Computed values

According to r2SCAN, the (101) facet of SrZn2Ge2 (space group I4/mmm, tetragonal) (terminated by Sr over Zn) has a work function of 2.26 eV.
According to r2SCAN, the (10-11) facet of MoRu7 (space group P-6m2, hexagonal) (terminated by 2 Ru over 2 Ru and MoRu) has a work function of 4.53 eV.
According to r2SCAN, the (10-10) surface of PrNi5 (space group P6/mmm) (ending in PrNi over Ni) has a work function of 3.28 eV.
At the r2SCAN level, the (001) facet of HoMgSn (space group I4/mmm, tetragonal) (terminated by Ho over Sn) shows a work function of 3.25 eV.